the reaction Ru(tmm)(CO)3* → Ru(tmm)(CO)2* + CO* on Ru(10-15) precovered with 8.9 O per nm² (1.69 nm² cell, tmm: trimethylenemethane) was studied in harmonic transition-state theory on optB88-vdW//rev-vdW-DF2 (remark: the same calculation in rev-vdW-DF2 missed its lab check on clean surfaces' barriers; the layer rearranges into a higher form than its reference, and a lower one may exist; an adsorbed state may be short-lived; the layer has a lower arrangement that the search missed; the barrier may be far too high, as the path may not begin at the reactant's lowest pose; the search may have missed a lower arrangement of the layer; may be too fast, as any rise to the separated fragments isn't counted), where its log10 k_fwd (s⁻¹) at 200 °C equals 8.4, its log10 k_fwd (s⁻¹) at 300 °C equals 9.2 and its log10 k_fwd (s⁻¹) at 400 °C equals 9.8.

Within harmonic transition-state theory on optB88-vdW//rev-vdW-DF2, the elementary step Ta(CH3)3Cl2* ⟶ Ta(CH3)2Cl2* + CH3* on Al3Ta(110) (Al termination) precovered with 7.2 CH3/nm² (in-plane cell area 1.4 nm²) (remark: the same calculation in rev-vdW-DF2 missed its lab check on clean surfaces' barriers; the layer has a lower arrangement that the search missed; the barrier may be too high, as the path starts above the reactants' lowest state; the layer rearranges into a higher form than its reference, and a lower one may exist; a lower path may have been missed; only an estimate, as no saddle converged; may be too fast, as any rise to the separated fragments isn't counted; DFT didn't follow the whole path) is found to have a log10 k_fwd (s⁻¹) at 200 °C of -2.0, a log10 k_fwd (s⁻¹) at 300 °C of 0.6, a log10 k_fwd (s⁻¹) at 400 °C of 2.4 and a log10 of the reactive sticking coefficient at 300 °C, neglecting site blocking by the layer of -12.8.

Within harmonic transition-state theory on rev-vdW-DF2, the reaction Al(N(CH3)2)Cl2* → AlCl2* + N(CH3)2* on Al/Cu-terminated θ-CuAl2(101) (remark: this method missed its lab check on barriers) is found to have a log10 k_fwd (s⁻¹) at 200 °C of 6.8, a log10 k_fwd (s⁻¹) at 300 °C of 8.0, a log10 k_fwd (s⁻¹) at 400 °C of 8.8, a log10 of the backward rate constant in site⁻¹ s⁻¹ at 300 °C and unit coverages of 11.3 and a log10 of the fraction of gas-phase collisions with the surface that lead to reaction at 300 °C of 0.0.

the reaction HI* → H* + I* on Si-terminated tetragonal WSi2(112) precovered with 6.4 I per nm² (1.24 nm² cell) was studied in harmonic transition-state theory on r2SCAN+rVV10//rev-vdW-DF2 (remark: the same calculation in rev-vdW-DF2 missed its lab check on clean surfaces' barriers; the surface itself rearranges), where its log10 k_fwd (s⁻¹) at 200 °C equals 6.1, its log10 k_fwd (s⁻¹) at 300 °C equals 7.2, its log10 k_fwd (s⁻¹) at 400 °C equals 7.9, its log10 of the backward rate constant in site⁻¹ s⁻¹ at 300 °C and unit coverages equals -0.5 and its log10 of the reactive sticking coefficient at 300 °C, neglecting site blocking by the layer equals -5.0.

the reaction Zr(CH3)2Cp2* → Zr(CH2)(CH3)Cp2* + H* on Al-terminated D023-ZrAl3(110) was studied in harmonic transition-state theory on RPBE//rev-vdW-DF2 (remark: the barrier may be too low, as DFT didn't follow the whole path; the reactant is unbound in this method, so this means little), where its log10 k_fwd (s⁻¹) at 200 °C equals 2.3, its log10 k_fwd (s⁻¹) at 300 °C equals 4.2 and its log10 k_fwd (s⁻¹) at 400 °C equals 5.5.

the elementary step RuH(PF3)3* → Ru(PF3)3* + H* at the Al/Ru-terminated (110) surface of RuAl was studied in harmonic transition-state theory on optB88-vdW//rev-vdW-DF2 (remark: the same calculation in rev-vdW-DF2 missed its lab check on barriers; the saddle has no imaginary mode on a rigid slab), where its log10 k_fwd (s⁻¹) at 200 °C equals 12.7, its log10 k_fwd (s⁻¹) at 300 °C equals 12.7, its log10 k_fwd (s⁻¹) at 400 °C equals 12.7 and its log10 of the backward rate constant in site⁻¹ s⁻¹ at 300 °C and unit coverages equals 11.2.

the reaction Ti(CH3)Cl3* + SiCl3* → Ti(CH3)Cl2* + SiCl4* on Si-terminated C49-TiSi2(021) (axes a < c < b) was studied in harmonic transition-state theory on RPBE//rev-vdW-DF2 (remark: an adsorbed state has a lower form, perhaps behind a barrier; the path may rise further; only an estimate, as no saddle converged; further bonds break past the saddle), where its lg(k_f/s⁻¹) at 200 °C, site-normalised, unit coverages equals 7.0, its lg(k_f/s⁻¹) at 300 °C, site-normalised, unit coverages equals 7.8 and its lg(k_f/s⁻¹) at 400 °C, site-normalised, unit coverages equals 8.4.

the reaction O2* → 2 O* on Ir(111) precovered with 1.9 hfac per nm² (1.61 nm² cell, hfac: hexafluoroacetylacetonate) was studied in harmonic transition-state theory on r2SCAN+rVV10//rev-vdW-DF2 (remark: the same calculation in rev-vdW-DF2 missed its lab check on clean surfaces' barriers), where its log10 k_fwd (s⁻¹) at 200 °C equals 12.2, its log10 k_fwd (s⁻¹) at 300 °C equals 12.4, its log10 k_fwd (s⁻¹) at 400 °C equals 12.5 and its log10 of the backward rate constant in site⁻¹ s⁻¹ at 300 °C and unit coverages equals -9.0.

CH3CH(CH3)OH* → CH3C(CH3)OH* + H* on Mo(110) precovered with 2.7 CH2CHCH2/nm² (in-plane cell area 1.12 nm²) was studied in harmonic transition-state theory on optB88-vdW//rev-vdW-DF2 (remark: the same calculation in rev-vdW-DF2 missed its lab check on clean surfaces' barriers; may be too fast, as any rise to the separated fragments isn't counted), where its log10 k_fwd (s⁻¹) at 200 °C equals 1.6, its log10 k_fwd (s⁻¹) at 300 °C equals 3.6, its log10 k_fwd (s⁻¹) at 400 °C equals 5.0 and its log10 of the reactive sticking coefficient at 300 °C, neglecting site blocking by the layer equals -6.6.

Within harmonic transition-state theory on RPBE//rev-vdW-DF2, splitting of an adsorbed CO species into atomic C and atomic O, both adsorbed on Rh(100) is found to have a log10 k_fwd (s⁻¹) at 200 °C of -11.9, a log10 k_fwd (s⁻¹) at 300 °C of -7.7, a log10 k_fwd (s⁻¹) at 400 °C of -4.8, a log10 of the backward rate constant in site⁻¹ s⁻¹ at 300 °C and unit coverages of -2.0 and a log10 of the fraction of gas-phase collisions with the surface that lead to reaction at 300 °C of -9.4.

the dissociation of SiHCl3* into SiHCl2* and Cl* on the Si-terminated Mo3Si(110) surface precovered with 8.9 Si atoms/nm² (in-plane cell area 1.35 nm²) was studied in harmonic transition-state theory on RPBE//rev-vdW-DF2 (remark: the reactant is unbound in this method, so this means little), where its log10 k_fwd (s⁻¹) at 200 °C equals 2.9, its log10 k_fwd (s⁻¹) at 300 °C equals 4.4 and its log10 k_fwd (s⁻¹) at 400 °C equals 5.6.

Within harmonic transition-state theory on r2SCAN+rVV10//rev-vdW-DF2, the reaction Hf(N(CH3)2)4(NH3)* → Hf(N(CH3)2)4(NH2)* + H* on Hf/N-terminated HfN(100) (remark: the same calculation in rev-vdW-DF2 missed its lab check on barriers; further bonds break past the saddle) is found to have a log10 k_fwd (s⁻¹) at 200 °C of 0.1, a log10 k_fwd (s⁻¹) at 300 °C of 2.4, a log10 k_fwd (s⁻¹) at 400 °C of 4.0 and a log10 of the backward rate constant in site⁻¹ s⁻¹ at 300 °C and unit coverages of -18.6.